First-principles data

rhombohedral intermetallic Mo3Rh2Cu3 (space group No. 155) was studied in MS1, where its volume equals 13.7 Å³ per atom. Mn2FeNi2CoAl2 (space group P-4m2) was studied in DFT (PBEsol), where its volume equals 11.4 Å³ per atom. Within MACE-MPA-0 (machine-learned potential), orthorhombic intermetallic Pt2Ni (space group No. 63) is found to have a volume of 14.3 Å³ per atom. C4H12Pb (space group Pnma) was studied in r2SCAN+rVV10, where its volume equals 9.9 Å³ per atom. Within DFT (PBEsol), trigonal intermetallic La9Co2NiBi3 (space group No. 164) (uniaxial [1-100] strain of -1.2%) is found to have a volume of 29.1 Å³ per atom. trigonal Hf2MoSe3Te3 (space group No. 156) was studied in vdW-DF3-opt1, where its volume equals 25.1 Å³ per atom. Within MACE-MPA-0 (machine-learned potential), tetragonal intermetallic Rh5Cu4 (space group No. 139) is found to have a volume of 13.3 Å³ per atom. Within PET-OMAD-S (machine-learned potential), orthorhombic SrCaMg2Zn2Ge4 (space group No. 21) (uniaxial [001] strain of -1%) is found to have a volume of 20.6 Å³ per atom.